Calculated properties

| compound | symmetry | system | method | remark | result |
|---|---|---|---|---|---|
| Co2Cu3Pd3 | Pmmm | 1 + 1 superlattice | v2-sregTM | doubtful: the run may have ended in a false, metastable or unconverged electronic or spin state | net magnetic moment μ 0.6 μB per atom |
| ordered HfCuSn₀.₅Si₀.₅P | P-4m2, #115 | - | DFT-HSE06 | - | heat of formation -0.6 eV per atom |
| Sr3CaAg2Sb2 | P-4m2 | - | DFT-r2SCAN | doubtful: the gap is so narrow that the bands may be inverted | hole eff. mass (directional harmonic avg.) 0.072 m_e |
| HfIrNiSi3 | R3m | - | PET-OMat-S (machine-learned potential) | - | heat of formation -0.6 eV per atom |
| InGaBiAs | Pmm2, #25 | superlattice with a 1 + 1 repeat | vdW-DF3-opt1 | - | DOS within ~0.4 eV of EF 0.140 states/eV per atom |
| InSb2Se | - | sheet, two layers, parallel, Sb over In | HSE03 | - | DOS within ~0.2 eV of EF 0.366 states/eV per atom |
| ZnSnGePBi | P1 | - | rSCAN | - | computed Eg 0.0 eV |
| ordered Ba₀.₅Sr₀.₅CuGe₂ | Amm2, #38 | superlattice with a 1 + 1 repeat | DFT-PBEsol | - | computed Eg 0.0 eV |
| Pd₃CuAgSb | Pmma, #51 | superlattice with a 2 + 2 repeat | DFT-r2SCAN | - | average bond length from Cu to its 12 closest atoms 2.774 angstrom |
| Ta₂NiRh | Pmm2, #25 | superlattice with a 3 + 3 repeat | r2SCAN+rVV10 | - | heat of formation -0.3 eV per atom |
| HfZr2AlN | Cmcm | - | DFT-r2SCAN | - | heat of formation -1.1 eV per atom |
| Ir₂TeSeF₂ | P3m1, #156 | superlattice with a 2 + 2 repeat | HSE06+D3 | - | atomic volume 18 Å3/atom |